First-principles data

Compound	Space group	Method	Remark	E_mix (ref. Pb2Ge2Se3Te3 and Pb2Ge2S3Te3, both Cm) [meV/atom]
Pb2Ge2SeS2Te3	Cm	DFT (LDA)	doubtful: the cell and its end members may not have kept one structure	4.831
Pb2Ge2Se2STe3	Cm	DFT (PBEsol)	doubtful: it includes the strain energy of another functional's geometry	-4.697